Calculated properties

When the recoil ejection of HfCl from the surface of m-HfO₂(-111) + 0.8 HCl nm⁻² (added to the bare surface) (HfCl (bridging ligands included) given a 22.91 eV kick normal to and out of the surface, 6 Hf-O and 2 Cl-Hf bonds to the surface, Hf lying 1.82 Å below the top atom, 1.31 nm² lateral cell, 0 K, one MD run, desorbing fragment = kicked atoms with retained ligands, minus any fragments that broke loose) is calculated with r2SCAN molecular dynamics, the magnetic moment within the departing fragment's atomic spheres (at 112.3 fs) is 0.00 μB, the magnetic moment within the departing fragment's atomic spheres (at 136.3 fs) is 0.00 μB, the magnetic moment within the departing fragment's atomic spheres (at 161.8 fs) is 0.00 μB, the magnetic moment within the departing fragment's atomic spheres (at 193.3 fs) is 0.00 μB, the magnetic moment within the departing fragment's atomic spheres (at 232.3 fs) is 0.00 μB and the magnetic moment within the departing fragment's atomic spheres (at 269.8 fs) is 0.00 μB.
When the recoil ejection of Al from the surface of initially bare Al(111), then modified (added H: 29.0 per nm²) (kick along the outward normal to the Al atom, which has 6 Al-H and 1 Al-Al bonds to the surface and lies 1.93 Å below the highest atom, 0.83 nm² cell at 0 K, one trajectory after a recoil of 6.317 eV, the departing fragment being the kicked atoms with any ligands that hung on them, less any that have broken away) is calculated with r2SCAN molecular dynamics, the magnetic moment within the departing fragment's atomic spheres (at 87.12 fs) is 0.00 μB, the magnetic moment within the departing fragment's atomic spheres (at 118.08 fs) is 0.00 μB and the magnetic moment within the departing fragment's atomic spheres (at 161.26 fs) is 0.00 μB.
We ran r2SCAN molecular dynamics on the recoil ejection of N from the surface of (0001)-oriented beta-Si₃N₄ with 6.0 NH₂ plus 6.0 NH per nm² of surface (kick along the outward normal to the N atom, which has 3 N-Si bonds to the surface and lies 2.10 Å below the highest atom, 1.50 nm² cell at 0 K, one trajectory after a recoil of 13.11 eV, the departing fragment being the kicked atoms with any ligands that hung on them, less any that have broken away) and found that its magnetic moment within the departing fragment's atomic spheres (at 4.08 fs) is 0.00 μB, its magnetic moment within the departing fragment's atomic spheres (at 8.67 fs) is 0.00 μB, its magnetic moment within the departing fragment's atomic spheres (at 13.68 fs) is 0.00 μB, its magnetic moment within the departing fragment's atomic spheres (at 23.83 fs) is 1.12 μB, its magnetic moment within the departing fragment's atomic spheres (at 38.83 fs) is 1.35 μB and its magnetic moment within the departing fragment's atomic spheres (at 67.33 fs) is 1.47 μB.
We ran r2SCAN molecular dynamics on the recoil ejection of Cl from the surface of SiO₂ α-quartz (0001) with 9.7 Q2 silanols per nm², subsequently modified by adding 4.2 HCl per nm² (kick along the outward normal to the Cl atom, which has no covalent bonds to the surface and lies 1.03 Å below the highest atom, 1.44 nm² cell at 0 K, one trajectory after a recoil of 2.07 eV, the departing fragment being the kicked atoms with any ligands that hung on them, less any that have broken away) (remark: may be off, as the trajectory didn't conserve energy well) and found that its magnetic moment within the departing fragment's atomic spheres (at 155.8 fs) is 0.00 μB, its magnetic moment within the departing fragment's atomic spheres (at 193.09 fs) is 0.00 μB, its magnetic moment within the departing fragment's atomic spheres (at 243.39 fs) is 0.00 μB, its magnetic moment within the departing fragment's atomic spheres (at 294.81 fs) is 0.00 μB, its magnetic moment within the departing fragment's atomic spheres (at 342.34 fs) is 0.00 μB and its magnetic moment within the departing fragment's atomic spheres (at 394.16 fs) is 0.00 μB.